A niobium-on-zirconium substitution in zirconium oxide (space group Pca2_1) (chemical potentials referenced to the elemental phases) was studied in hybrid DFT (HSE06) (remark: a hybrid suits this metal reservoir poorly; not checked against measurements), where its formation energy with the Fermi level at midgap equals 2.16 eV, its favoured charge state with the Fermi energy at the middle of the band gap equals 1 e, its defect formation energy of the +1 charge state for E_F at the valence band edge equals -0.60 eV, its defect formation energy of the 0 charge state for E_F at the valence band edge equals 3.28 eV and its defect formation energy of the -1 charge state for E_F at the valence band edge equals 7.67 eV.
An antimony-on-aluminum substitution in zinc-blende aluminum monophosphide (chemical potentials referenced to the elemental phases) was studied in r2SCAN with HSE06 band edges (remark: not checked against measurements), where its formation energy with the Fermi level at midgap equals 2.89 eV and its favoured charge state with the Fermi energy at the middle of the band gap equals 2 e.
Within hybrid DFT (HSE06), a sulfur-on-phosphorus substitution in zinc-blende boron monophosphide (chemical potentials referenced to the elemental phases) (remark: not checked against measurements) is found to have a formation energy with the Fermi level at midgap of 1.30 eV, a favoured charge state with the Fermi energy at the middle of the band gap of 1 e and a defect formation energy of the +1 charge state for E_F at the valence band edge of 0.32 eV.
Within r2SCAN with HSE06 band edges, Sr on Si's site in 3C-SiC (space group F-43m) (with the pure elements as reservoirs) (remark: not converged with the cell's size; not checked against measurements) is found to have a formation energy with the Fermi level at midgap of 7.78 eV and a favoured charge state with the Fermi energy at the middle of the band gap of 1 e.
A niobium-on-aluminum substitution in alpha-aluminium oxide (space group R-3c) (chemical potentials referenced to the elemental phases) was studied in rev-vdW-DF2 with HSE06 band edges (remark: not checked against measurements), where its formation energy with the Fermi level at midgap equals 4.30 eV and its favoured charge state with the Fermi energy at the middle of the band gap equals 1 e.
A hafnium-on-molybdenum substitution in 3R-molybdenum(IV) sulfide (chemical potentials referenced to the elemental phases) was studied in r2SCAN+rVV10 with HSE06 band edges (remark: not checked against measurements), where its formation energy with the Fermi level at midgap equals -1.14 eV and its favoured charge state with the Fermi energy at the middle of the band gap equals -1 e.
Within rev-vdW-DF2 with HSE06 band edges, an indium-on-hafnium substitution in t-hafnium dioxide (chemical potentials referenced to the elemental phases) (remark: not checked against measurements) is found to have a formation energy with the Fermi level at midgap of 5.85 eV and a favoured charge state with the Fermi energy at the middle of the band gap of -1 e.
Interstitial O in wurtzite CdS (space group P63mc) (with the pure elements as reservoirs) was studied in rev-vdW-DF2 with HSE06 band edges (remark: a lower state may be missing; not checked against measurements), where its formation energy with the Fermi level at midgap equals 0.04 eV and its favoured charge state with the Fermi energy at the middle of the band gap equals 0.00 e.
A silicon-on-tellurium substitution in α-arsenic(III) telluride (Wyckoff position 4i, 3-fold coordinated by As at 2.82 Å on average, Δμ_i = 0 for all elements (elemental references)) was studied in r2SCAN+rVV10 with HSE06 band edges (remark: a lower state may be missing; not checked against measurements), where its formation energy with the Fermi level at midgap equals 1.29 eV and its favoured charge state with the Fermi energy at the middle of the band gap equals -2 e.
A tungsten-on-tin substitution in α-tin(II) oxide (space group P4/nmm) (chemical potentials referenced to the elemental phases) was studied in rev-vdW-DF2 with HSE06 band edges (remark: an unsure finite-size correction; not checked against measurements), where its formation energy with the Fermi level at midgap equals 2.38 eV and its favoured charge state with the Fermi energy at the middle of the band gap equals 2 e.
Gd on Si's site in alpha-quartz SiO2 (space group P3221) (with the pure elements as reservoirs) was studied in rev-vdW-DF2 with HSE06 band edges (remark: not converged with the cell's size; the guest's 4f shell is frozen; not checked against measurements), where its formation energy with the Fermi level at midgap equals 1.02 eV and its favoured charge state with the Fermi energy at the middle of the band gap equals -1 e.
Within r2SCAN with HSE06 band edges, interstitial sodium in rutile tin(IV) oxide (space group P4_2/mnm) (chemical potentials referenced to the elemental phases) (remark: a lower state may be missing; not checked against measurements) is found to have a formation energy with the Fermi level at midgap of -0.82 eV and a favoured charge state with the Fermi energy at the middle of the band gap of 1 e.
Within r2SCAN with HSE06 band edges, a hafnium-on-aluminum substitution in aluminium arsenide (chemical potentials referenced to the elemental phases) (remark: not checked against measurements) is found to have a formation energy with the Fermi level at midgap of 0.75 eV and a favoured charge state with the Fermi energy at the middle of the band gap of 1 e.
Within hybrid DFT (HSE06), an arsenic-on-germanium substitution in alpha-germanium(II) selenide (space group Pnma) (chemical potentials referenced to the elemental phases) (remark: not checked against measurements) is found to have a formation energy with the Fermi level at midgap of 0.84 eV, a favoured charge state with the Fermi energy at the middle of the band gap of 1 e, a defect formation energy of the +1 charge state for E_F at the valence band edge of 0.15 eV and a defect formation energy of the -1 charge state for E_F at the valence band edge of 2.04 eV.
Within rev-vdW-DF2 with HSE06 band edges, La on Si's site in Si2ON2 (space group Cmc21) (with the pure elements as reservoirs) (remark: not converged with the cell's size; not checked against measurements) is found to have a formation energy with the Fermi level at midgap of 2.28 eV and a favoured charge state with the Fermi energy at the middle of the band gap of -1 e.
Te on As's site in zinc-blende InAs (space group F-43m) (with the pure elements as reservoirs) was studied in r2SCAN+rVV10 with HSE06 band edges (remark: not checked against measurements), where its formation energy with the Fermi level at midgap equals -0.41 eV and its favoured charge state with the Fermi energy at the middle of the band gap equals 1 e.